Simulation summary

At the DSH level, a Na atom occupying a Si lattice site (Na_Si) in wurtzite-derived BeSiN2 (1 in 8) shows a calculated widest band gap in the vicinity of the Fermi level of 3.786 eV, a calculated electronic gap between occupied and empty levels of 1.357 eV, a net magnetic moment of the simulation cell (spin only) of 3 Bohr magnetons and a maximum local spin moment of 0.583 Bohr magnetons.
According to HSE, Au substituting for Hg in CdHgS2 (R-3m) (1 in 7) has a calculated widest band gap in the vicinity of the Fermi level of 1.613 eV and a calculated electronic gap between occupied and empty levels of 0.000 eV.
According to AM05, a neutral Al monovacancy (V_Al) in Cu2InAlO4 (No. 51) (32-atom cell) has a calculated widest band gap in the vicinity of the Fermi level of 0.731 eV and a calculated electronic gap between occupied and empty levels of 0.000 eV.
According to DSH, In3GaAl4P8 (No. 156) has a calculated widest band gap in the vicinity of the Fermi level of 1.875 eV and a calculated electronic gap between occupied and empty levels of 1.875 eV.